At the r²SCAN+rVV10 level, polar orthorhombic (Pca21) HfO2 with B on 6.25% of the cation sites and compensating vacancies on 1.56% of the O sites (stress-free, one quasi-random Hf30B2O63 cell, single domain, axis 1 the long one and 3 along the polarization as counted from fluorite) (remark: not checked against measurements) shows a piezoelectric constant d33 of -2.1 pm/V, a piezoelectric constant d31 of -2.1 pm/V, a piezoelectric constant d32 of -2.2 pm/V, a piezoelectric constant d15 of -0.5 pm/V, a piezoelectric constant d24 of 6.6 pm/V and a piezoelectric constant d33,f of a clamped film (along c) of -3.44 pm/V. At the r²SCAN+rVV10 level, wurtzite AlN doped with 25% Er on the cation sites (stress-free, Al36Er12N48 SQS supercell, one configuration, monodomain) (remark: this method missed its lab check) shows a piezoelectric constant d33 of 12.0 pm/V, a piezoelectric constant d31 of -5.1 pm/V, a piezoelectric constant d15 of -4.1 pm/V and a piezoelectric constant d33,f of a clamped film (along c) of 7.29 pm/V. According to DFT-LDA, Pca2₁ Hf0.5Zr0.5O2 with 9.38% Ge on the cation sites (fully relaxed (zero stress), one Zr15Hf14Ge3O64 SQS realization, single ferroelectric domain, Voigt axes 1 ∥ long lattice vector and 3 ∥ P counted from fluorite) (remark: not checked against measurements; uncertain, as one strain is very soft) has a piezoelectric constant d33 of -2.8 pm/V, a piezoelectric constant d31 of -3.6 pm/V, a piezoelectric constant d32 of -2.0 pm/V, a piezoelectric constant d15 of -4.4 pm/V and a piezoelectric constant d24 of 14.3 pm/V. At the HSE06 hybrid DFT level, Pca2₁ HfO2 with 18.8% Ti on the cation sites (fully relaxed (zero stress), one Hf26Ti6O64 SQS realization, single ferroelectric domain, Voigt axes 1 ∥ long lattice vector and 3 ∥ P counted from fluorite) (remark: not checked against measurements; uncertain, as one strain is very soft; functionals disagree widely) shows a piezoelectric constant d33 of -16.3 pm/V. According to HSE06 hybrid DFT, polar orthorhombic ZrO2 containing Si on 3.12% of cation sites and uncompensated V_O on 1.56% of O sites (fully relaxed (zero stress), one Zr31SiO63 SQS realization, single ferroelectric domain, Voigt axes 1 ∥ long lattice vector and 3 ∥ P counted from fluorite) (remark: not checked against measurements) has a piezoelectric constant d33 of -2.5 pm/V, a piezoelectric constant d31 of -4.1 pm/V, a piezoelectric constant d32 of -1.8 pm/V, a piezoelectric constant d15 of -4.7 pm/V, a piezoelectric constant d24 of 11.5 pm/V and a piezoelectric constant d33,f of a clamped film (along c) of -4.08 pm/V. At the DFT-LDA level, w-GaN with 41.7% Sc on the cation sublattice, ordered as complete columns parallel to c (variable-cell relaxation to zero stress, Ga28Sc20N48 supercell, single-domain state) (remark: the same calculation in r2SCAN+rVV10 missed its lab check) shows a piezoelectric constant d33 of 18.3 pm/V, a piezoelectric constant d31 of -6.9 pm/V, a piezoelectric constant d15 of -3.5 pm/V and a piezoelectric constant d33,f of a clamped film (along c) of 9.64 pm/V. At the r2SCAN meta-GGA level, Pca2₁ HfO2 with 18.8% Yb on cation sites, compensated by vacancies on 4.69% of O sites (fully relaxed (zero stress), one Hf26Yb6O61 SQS realization, single ferroelectric domain, Voigt axes 1 ∥ long lattice vector and 3 ∥ P counted from fluorite) (remark: not checked against measurements; the polar phase is strongly distorted; a more distorted form of the stress-free polar phase is lower) shows a piezoelectric constant d33 of 0.4 pm/V, a piezoelectric constant d31 of 2.0 pm/V, a piezoelectric constant d32 of -1.3 pm/V, a piezoelectric constant d15 of 5.6 pm/V, a piezoelectric constant d24 of 12.6 pm/V and a piezoelectric constant d33,f of a clamped film (along c) of 0.48 pm/V. At the r2SCAN meta-GGA level, Ta/N co-substituted polar orthorhombic ZrO2, Ta at 6.25% of the cation sublattice and N at 3.12% of the anion sublattice (fully relaxed (zero stress), one Zr30Ta2O62N2 SQS realization, single ferroelectric domain, Voigt axes 1 ∥ long lattice vector and 3 ∥ P counted from fluorite) (remark: not checked against measurements) shows a piezoelectric constant d33 of -1.6 pm/V, a piezoelectric constant d31 of -5.1 pm/V, a piezoelectric constant d32 of -3.1 pm/V, a piezoelectric constant d15 of -4.8 pm/V, a piezoelectric constant d24 of 9.2 pm/V and a piezoelectric constant d33,f of a clamped film (along c) of -3.87 pm/V. At the GGA-PBEsol level, charge-compensated Y/Ti co-doped polar orthorhombic Hf0.5Zr0.5O2 (Pca2_1) with Y on 12.5% and Ti on 6.25% of cation sites and vacancies on 3.12% of O sites (fully relaxed (zero stress), one Hf13Zr13Y4Ti2O62 SQS realization, single ferroelectric domain, Voigt axes 1 ∥ long lattice vector and 3 ∥ P counted from fluorite) (remark: not checked against measurements; the polar phase is strongly distorted) shows a piezoelectric constant d33 of -1.1 pm/V, a piezoelectric constant d31 of -0.6 pm/V, a piezoelectric constant d32 of -1.0 pm/V, a piezoelectric constant d15 of 0.3 pm/V, a piezoelectric constant d24 of 11.5 pm/V and a piezoelectric constant d33,f of a clamped film (along c) of -1.68 pm/V. At the DFT-LDA level, charge-compensated Y/Ga co-doped polar orthorhombic Hf0.5Zr0.5O2 (Pca2_1) with Y on 6.25% and Ga on 6.25% of cation sites and vacancies on 3.12% of O sites (fully relaxed (zero stress), one Hf14Zr14Y2Ga2O62 SQS realization, single ferroelectric domain, Voigt axes 1 ∥ long lattice vector and 3 ∥ P counted from fluorite) (remark: not checked against measurements) shows a piezoelectric constant d33 of -0.6 pm/V, a piezoelectric constant d31 of 10.0 pm/V, a piezoelectric constant d32 of -10.1 pm/V, a piezoelectric constant d15 of 4.6 pm/V, a piezoelectric constant d24 of 12.1 pm/V and a piezoelectric constant d33,f of a clamped film (along c) of -1.40 pm/V. According to r2SCAN meta-GGA, Pca2₁ HfO2 with 6.25% Gd on cation sites, compensated by vacancies on 1.56% of O sites (fully relaxed (zero stress), one Hf30Gd2O63 SQS realization, single ferroelectric domain, Voigt axes 1 ∥ long lattice vector and 3 ∥ P counted from fluorite) (remark: not checked against measurements) has a piezoelectric constant d33 of -1.8 pm/V, a piezoelectric constant d31 of -3.4 pm/V, a piezoelectric constant d32 of -1.9 pm/V, a piezoelectric constant d15 of -3.4 pm/V, a piezoelectric constant d24 of 6.5 pm/V and a piezoelectric constant d33,f of a clamped film (along c) of -3.34 pm/V. According to GGA-PBEsol, Pca2₁ HfO2 with 12.5% Tb on cation sites, compensated by vacancies on 3.12% of O sites (fully relaxed (zero stress), one Hf28Tb4O62 SQS realization, single ferroelectric domain, Voigt axes 1 ∥ long lattice vector and 3 ∥ P counted from fluorite) (remark: not checked against measurements) has a piezoelectric constant d33 of -1.2 pm/V, a piezoelectric constant d31 of 3.0 pm/V, a piezoelectric constant d32 of -3.5 pm/V, a piezoelectric constant d15 of 5.6 pm/V, a piezoelectric constant d24 of 9.5 pm/V and a piezoelectric constant d33,f of a clamped film (along c) of -1.49 pm/V.